Computed values

Within DFT-r2SCAN, Ta at the Σ3 (112)[1-10] twin (coherent, symmetric tilt) in bcc Mo (substituted for Mo, areal solute concentration 1.37 atoms/nm²) (remark: the solute's site lies off the boundary plane) is found to have a shortest Ta-Mo distance of 2.76 Å, a Bader charge of the Ta solute of 0.61 e and an expansion normal to the boundary, relative to the clean one of 0.02 Å.